At the LDA level, NiNbGe(100) surface (Pnma) (thickness t = 9.4 Å) shows a vacuum work function of 4.75 eV.

At the r2SCAN level, the (110) surface of Mo3Ge2Si4 (I4/mmm) (9.1 Å film) shows a vacuum work function of 4.20 eV.

At the PBEsol level, a (101)-oriented film of tungsten digermanide (WGe2) (thickness ≈ 12 Å, Al substituted for the outermost Ge) shows a vacuum work function of 4.44 eV.

According to r2SCAN, the (110) surface of Ni4AgAl5 (P4/mmm) (6.1 Å film) has a vacuum work function of 4.76 eV.

At the HISS+SOC level, a (010)-oriented film of AgLa2Si (thickness t ≈ 9 Å (ordered-cell indices), Cu substitution at the outermost Ag sites) shows a vacuum work function of 2.76 eV.

At the r2SCAN level, In4PdIrBa2(010) surface (Amm2) (thickness t = 4.5 Å) shows a vacuum work function of 2.71 eV.

At the r2SCAN+rVV10 level, the (100) surface of Ti2Ru3Ni2Al3 (C2/m) (11.9 Å film) shows a vacuum work function of 3.81 eV.

At the vdW-DF-C09 level, the (010) surface of AlCu (P21/m) (11.9 Å film) shows a vacuum work function of 4.60 eV.

According to vdW-DF, Bi2Ir(110) surface (C2/m) (thickness t = 7.8 Å) has a vacuum work function of 4.26 eV.

According to HSE06, NbTa6(100) surface (C2/m) (thickness t = 5.1 Å) has a vacuum work function of 4.08 eV.

At the r2SCAN level, a freestanding sheet of Ga2Fe2S5 (P63/mmc) (N = 2 layers) (remark: not the ground state) shows a vacuum work function of 4.19 eV.

At the r2SCAN+SOC level, Pt3CaP(100) surface (I4mm) (thickness t = 6.0 Å) shows a vacuum work function of 4.11 eV.